Calculated properties

formula	space group	functional	density of states within about 0.4 eV of the Fermi level [states/eV per atom]
Al₂Ba₃Se₆	I4/mmm, no. 139	r²SCAN+D3(BJ)	0.101